GW (G0W0@r²SCAN) predicts that Ti3SnO7 [P21/m] has a QP weight at the VBM of 0.76 and a Z_CBM of 0.73.

r²SCAN gives Ag6InBi [Pmm2] a plasma frequency of 5.64 eV, a r.m.s. Fermi speed of 9.19 ×10⁵ m/s, a λ × ρ_0 of 15.2 ×10⁻¹⁶ Ω m², a lowest Drude plasma frequency of 5.10 eV, a largest principal plasma frequency of 6.37 eV and a best-axis ρλ of 13.0 ×10⁻¹⁶ Ω m².

r²SCAN predicts that Ca2Pt4Al3 [Cmce] has an EFG tensor eigenvalue V_zz for Ca of 0.92 ×10²¹ V/m², a quadrupole asymmetry parameter for calcium of 0.44, a magnitude of the Ca quadrupole coupling constant of 0.903 MHz and a highest nuclear quadrupole resonance frequency of calcium of 0.190 MHz.

r²SCAN gives BaAuSn2 [C2/c] an abs. cross section per particle volume (small sphere in water, 400–700 nm) of 16 μm²/μm³ and an abs. cross section per particle volume (small sphere in water, 700–1350 nm) of 5.7 μm²/μm³.